Zn7S2Se3Te2 (space group R3m, No. 160) / PET-OMAD-S (machine-learned potential) (remark: without LO-TO splitting) / ω_max(Γ) 324 cm⁻¹
germanium disulphide (space group I-42d, No. 122), [110] axis strained uniaxially by +2.4% / DFT-HSE06 / theoretical VBM–CBM gap 3.86 eV [measured: unstrained GeS2 (phase not stated): band gap 3.4 eV]
RhPt2Sn (space group P4/mmm), +2.4% uniaxial strain along [110] / DFT-r2SCAN / V/N 16.0 Å³/atom
Ca6Se3S2 (space group C2/m, No. 12) / DFT (LDA) / highest phonon frequency at q = 0 for the cell used in the calculation 266.5 cm⁻¹
RbSiH3 (space group P21/m) / DFT-PBEsol / me* 0.87 mₑ
Au2AgZn (space group P4/mmm) / r2SCAN+D3(BJ) / formation energy -0.17 eV atom⁻¹
Mg2PtAl (space group P63/mmc, No. 194) / SevenNet-0 (machine-learned potential) / formation energy -0.71 eV atom⁻¹
Mg2Zn3S2Te3 (space group Imm2, No. 44) / MACE-MPA-0 (machine-learned potential) / formation energy -0.74 eV atom⁻¹
CdSbCl (space group P21/m) / optB88-vdW (remark: without LO-TO splitting) / ω_max(Γ) 194 cm⁻¹
α-vanadia / r2SCAN+D3(BJ)-ATM / εs 17.3 [measured: static permittivity 13.84]
K4IClBr2 (space group I-4) / DFT-PBEsol (remark: doubtful) / cell parameter along the c axis 14.21 Å
V2Mn (space group I4/mmm, No. 139) / DFT-HSE06 / Debye temperature from elastic constants 610.6 K
CaInSeS (space group R3m, No. 160), cell parameters taken from CaYSeS / DFT-r2SCAN / min. optical phonon freq. at Γ (imag. as negative) 89.71 cm⁻¹
TaZrC2 (space group R3m, No. 160), cell parameters taken from TaNbC2 / DFT-PBEsol / mean density of states in a window of roughly ±0.2 eV centred on EF 0.443 states/eV per atom / mean Fermi velocity ⟨vF⟩ 3.770 10⁵ m/s / ħω_p (directional average) 4.079 eV / unscreened plasma energy in the basal plane 4.477 eV / ωp ∥ c 3.136 eV / direction-averaged resistivity scaling figure of merit (ρ0λ) 12.18 10⁻¹⁶ Ω m²
Ti2Sn3S4Se6 (space group P3m1, No. 156) / rVV10 (remark: without LO-TO splitting) / ω_max(Γ) 317 cm⁻¹
Ga3P2As (space group C222), on the lattice of In3P2As / DFT-r2SCAN / avg. NN distance rNN 2.574 Å / average Ga-site bond length (4 nearest neighbors) 2.587 Å